Computed values

Within r²SCAN, Cu4SnGe (P-6m2) is found to have an enthalpy of formation of 0.21 eV per atom. Within r²SCAN+rVV10, lithium hexafluoroplatinate(IV) (Li$_{2}$PtF$_{6}$) (P4$_{2}$/mnm) is found to have an enthalpy of formation of -2.37 eV per atom. Within r²SCAN+rVV10, Sb2AsS2 (C2/m) is found to have an enthalpy of formation of -0.23 eV per atom. TbCoGa$_{5}$ (P4/mmm) (spin-paired calculation) was studied in r²SCAN, where its enthalpy of formation equals -0.46 eV per atom. Within r²SCANh, In$_{17}$Al$_{18}$BiP$_{36}$ (Pm) is found to have an enthalpy of formation of -0.54 eV per atom. Zn$_{3}$Te$_{2}$Se (Cc) was studied in r²SCANh, where its enthalpy of formation equals -0.70 eV per atom. Within HSE06, GaAl$_{3}$P$_{4}$ (P$\bar{4}$3m) is found to have an enthalpy of formation of -0.68 eV per atom. CaMg$_{3}$GeN$_{4}$ (Cm) was studied in r²SCAN, where its enthalpy of formation equals -0.85 eV per atom.